First-principles data

rhombohedral ScSb3Te6 in R-3m, #166, Ti(Sb) center by the study of a defect in HSE06 (with r2SCAN+rVV10's lattice and size correction) → HSE06 donor ionization energy 0.79 eV, defect acceptor ionization energy EA − EV calculated with HSE06 0.88 eV, HSE06 trap depth of the deepest defect level, relative to the nearest band edge 0.23 eV
α-SrGeP2O8, S(P) center by the study of a defect in HSE06 (with r2SCAN's lattice and size correction) → HSE06 donor ionization energy 1.89 eV, defect acceptor ionization energy EA − EV calculated with HSE06 4.67 eV, HSE06 trap depth of the deepest defect level, relative to the nearest band edge 1.89 eV